Calculated properties

Calculations on CaZnF4 (P21/c) with r²SCAN yield a number of electrons in occupied 3d states per Zn atom of 10, a Zn 3d-band center vs. VBM (occupied states) of -2.79 eV, a number of electrons in occupied 2p states per F atom of 5.8 and a F 2p-band center vs. VBM (occupied states) of -2.32 eV.
With r²SCAN, we obtain for tetragonal TiTaMnRu (P4mm) a number of electrons in occupied 4d states per Ru atom of 7.3 and an occupied Ru 4d band center relative to the Fermi level of -3.21 eV.
With r²SCAN, we obtain for tetragonal ScIr₂Al (P4/mmm) a number of electrons in occupied 3d states per Sc atom of 1.9, an occupied Sc 3d band center relative to the Fermi level of -3.43 eV, a number of electrons in occupied 5d states per Ir atom of 8.1, an occupied Ir 5d band center relative to the Fermi level of -3.65 eV, a number of electrons in occupied 3p states per Al atom of 2.2 and an occupied Al 3p band center relative to the Fermi level of -5.02 eV.
With r²SCAN+U, we obtain for monoclinic Cr₄Si₂O₇Br₂ (Pc) a number of electrons in occupied 4p states per Br atom of 5.5 and a Br 4p-band center vs. VBM (occupied states) of -3.27 eV.
With r²SCAN, we obtain for tetragonal Sc₄RhPd₃ (P4/mmm) a number of electrons in occupied 3d states per Sc atom of 1.7, an occupied Sc 3d band center relative to the Fermi level of -2.56 eV, a number of electrons in occupied 4d states per Rh atom of 8.4, an occupied Rh 4d band center relative to the Fermi level of -2.97 eV, a number of electrons in occupied 4d states per Pd atom of 9.3 and an occupied Pd 4d band center relative to the Fermi level of -3.72 eV.
Calculations on orthorhombic Mg₂Pd₈Bi (Immm) with r²SCAN yield a number of electrons in occupied 4d states per Pd atom of 9.5, an occupied Pd 4d band center relative to the Fermi level of -2.60 eV, a number of electrons in occupied 6s states per Bi atom of 1.6, an occupied Bi 6s band center relative to the Fermi level of -11.76 eV, a number of electrons in occupied 6p states per Bi atom of 3.1 and an occupied Bi 6p band center relative to the Fermi level of -4.27 eV.
With r²SCAN, we obtain for monoclinic RaYbF₅ (C2/c) a number of electrons in occupied 5d states per Yb atom of 0.9, an Yb 5d-band center vs. VBM (occupied states) of -3.48 eV, a number of electrons in occupied 4f states per Yb atom of 13, an Yb 4f-band center vs. VBM (occupied states) of -1.06 eV, a number of electrons in occupied 2p states per F atom of 5.7 and a F 2p-band center vs. VBM (occupied states) of -2.63 eV.
With r²SCAN, we obtain for tetragonal LaAu₂ZnGe (I-4m2) a number of electrons in occupied 3d states per Zn atom of 10, an occupied Zn 3d band center relative to the Fermi level of -7.61 eV, a number of electrons in occupied 4s states per Ge atom of 1.6, an occupied Ge 4s band center relative to the Fermi level of -8.85 eV, a number of electrons in occupied 4p states per Ge atom of 3.2 and an occupied Ge 4p band center relative to the Fermi level of -3.38 eV.
With r²SCAN, we obtain for quaternary Heusler CrFeCoAl a number of electrons in occupied 3d states per Cr atom of 5.1, an occupied Cr 3d band center relative to the Fermi level of -2.26 eV, a number of electrons in occupied 3d states per Fe atom of 6.9, an occupied Fe 3d band center relative to the Fermi level of -2.46 eV, a number of electrons in occupied 3d states per Co atom of 7.9 and an occupied Co 3d band center relative to the Fermi level of -2.26 eV.
With r²SCAN, we obtain for tetragonal Y₂NiAu₃Ga₄ (P-4m2) a number of electrons in occupied 4s states per Ga atom of 1.2, an occupied Ga 4s band center relative to the Fermi level of -6.91 eV, a number of electrons in occupied 4p states per Ga atom of 2.5 and an occupied Ga 4p band center relative to the Fermi level of -3.33 eV.
Calculations on TaNbIr2 (P4/mmm) with r²SCAN yield a number of electrons in occupied 5d states per Ta atom of 3.9, an occupied Ta 5d band center relative to the Fermi level of -3.02 eV, a number of electrons in occupied 4d states per Nb atom of 4.2, an occupied Nb 4d band center relative to the Fermi level of -2.68 eV, a number of electrons in occupied 5d states per Ir atom of 7.9 and an occupied Ir 5d band center relative to the Fermi level of -3.33 eV.
With r²SCAN, we obtain for orthorhombic YIrSn (Pnma) a number of electrons in occupied 4d states per Y atom of 2.1, an occupied Y 4d band center relative to the Fermi level of -2.59 eV, a number of electrons in occupied 5d states per Ir atom of 8.2, an occupied Ir 5d band center relative to the Fermi level of -2.58 eV, a number of electrons in occupied 5s states per Sn atom of 1.3 and an occupied Sn 5s band center relative to the Fermi level of -8.19 eV.
Calculations on tetragonal SrF (P4/nmm) with r²SCAN+rVV10 yield a number of electrons in occupied 2p states per F atom of 5.8 and an occupied F 2p band center relative to the Fermi level of -7.90 eV.
With r²SCAN+rVV10, we obtain for monoclinic Tl₂Ca₂US₆ (C2/m) a number of electrons in occupied 3p states per S atom of 4.7 and a S 3p-band center vs. VBM (occupied states) of -1.58 eV.
Calculations on Pb2IBrF2 (P4mm) with r²SCAN+rVV10 yield a number of electrons in occupied 4p states per Br atom of 5.4, a Br 4p-band center vs. VBM (occupied states) of -1.61 eV, a number of electrons in occupied 2p states per F atom of 5.6 and a F 2p-band center vs. VBM (occupied states) of -4.12 eV.
Calculations on monoclinic PdF₄ (P2/c) with r²SCAN+rVV10 yield a number of electrons in occupied 4d states per Pd atom of 7.6, a Pd 4d-band center vs. VBM (occupied states) of -3.88 eV, a number of electrons in occupied 2p states per F atom of 5.4 and a F 2p-band center vs. VBM (occupied states) of -3.15 eV.